Computed values

CrNiF6 in R-3 (-2% biaxial strain in the (0001) plane) was studied in HSE06 hybrid DFT, where its calculated smallest direct gap equals 2.774 eV, its largest spin moment on one atom equals 1.814 μB, its energy relative to the unstrained cell equals 1.296 meV/atom and its mean in-plane stress, positive in tension equals -0.881 GPa.

Within DFT (PBEsol), MgSc₂HfO₆ in #187 is found to have a calculated smallest direct gap of 0.904 eV.

Al₂PAs in #156 was studied in mBJ, where its calculated smallest direct gap equals 2.577 eV.

RbAgC₂ in #131 was studied in DFT (PBEsol), where its calculated smallest direct gap equals 2.433 eV.

Sc₂GaAlN₄ in #8 was studied in HSEsol, where its calculated smallest direct gap equals 2.590 eV.

C28H32CdO9 in C2 was studied in rVV10 (remark: doubtful: the cell isn't fully relaxed), where its calculated smallest direct gap equals 2.769 eV.

Within RS-DDH, ScBr₂I in #12 (+1.2% biaxial strain in the (001) plane) is found to have a calculated smallest direct gap of 4.567 eV.

Within r2SCAN meta-GGA, Ba₂Mg₂Sb₃ in #12 is found to have a calculated smallest direct gap of 0.558 eV.

Within HSE06 hybrid DFT, Mg₂AsP₇ in #1 is found to have a calculated smallest direct gap of 1.253 eV.

C₅H₅Cl₃Ti in #11 (at 2 GPa) was studied in DD-RSH-CAM, where its calculated smallest direct gap equals 5.336 eV.

Within HSE06 hybrid DFT, Ba₃CaO₄ in #65 is found to have a calculated smallest direct gap of 3.200 eV.

Within evGW0@r2SCAN, ScAl₃C₃ in #194 is found to have a calculated smallest direct gap of 2.453 eV.